First-principles data

Crystal  Symmetry  Case  Method  Remark  Result  lab value
rhombohedral La2AsSe  R-3m, #166  neutral arsenic vacancy, 28 atoms per supercell  DFT (PBEsol)  -  mean density of states in a window of roughly ±0.4 eV centred on E_F 0.503 states/eV per atom  -
rhombohedral Bi2CdK4  R-3m, #166  (11-20) face, 15.2 Å thick layer  DFT-LDA  doubtful: the gap is so narrow that the bands may be crossed or inverted  calculated band gap 0.14 eV  -
orthorhombic Al6GaP3As4  Imm2, #44  neutral aluminum vacancy (site 1 of 6), 28 atoms per supercell  hybrid DFT (HSE06)  -  calculated maximum bandgap in the neighbourhood of the Fermi energy 1.133 eV; calculated highest occupied to lowest unoccupied eigenvalue gap 0.000 eV  -
triclinic Sn4ZrS2Se8  P1, #1  -  r²SCAN+D3(BJ)  -  calculated maximum bandgap in the neighbourhood of the Fermi energy 0.460 eV; calculated highest occupied to lowest unoccupied eigenvalue gap 0.460 eV  -
rhombohedral SnCdNa2Cl6  R3, #146  selenium replacing chlorine (site 1 of 2), sublattice concentration 1/24  r²SCAN+D3(BJ)-ATM  doubtful: it includes the strain energy of another functional's geometry  energy of substitution 2.49 eV  -
orthorhombic SnGe2  Cmcm, #63  (001) face, H-terminated 3.4 Å slab  DFT (PBEsol)  -  electron affinity 4.21 eV  -
Sc4MnCu3  Pmmm  -  DFT (r2SCAN)  -  unit cell dimension a 3.288 Å; b-axis lattice constant 4.616 Å; unit cell dimension c 9.307 Å; D_calc 5.002 g/cm3; mean distance to the closest neighbouring atom 2.797 Å; avg. distance from Mn to its 8 NNs 2.877 Å  -
monoclinic Rb2Cs2TeSSe4  Cm, #8  -  DFT (PBEsol)  -  volume per atom 35.0 Å³ per atom  -
NiPo  P63/mmc  -  DFT (r2SCAN)  -  unit cell dimension a 4.173 Å; unit cell dimension c 5.353 Å; D_calc 11.01 g/cm3; mean distance to the closest neighbouring atom 2.716 Å; closest atom–atom distance 2.677 Å  a = 3.973 Å (NiAs type)
Pb3Sn3S4Se2  P3m1  neutral Se vacancy (next to 3 Pb and 3 Sn), 36-atom cell  DFT (r2SCAN)  doubtful: the cells may differ in a second way, such as a distortion that only some of them made, so their differences needn't come from the stated change  maximum displacement of a host atom from its unrelaxed position 0.547 Å  -
tetragonal BiInPt5  P4/mmm, #123  -  DFT (r2SCAN)  -  mean density of states in a window of roughly ±0.4 eV centred on E_F 0.362 states/eV per atom  -
rhombohedral CrTiC  R3m, #160  neutral chromium vacancy, 36-atom supercell, referenced to the pure elements  BLYP  doubtful: it includes the strain energy of another functional's geometry  energy of formation 1.47 eV  -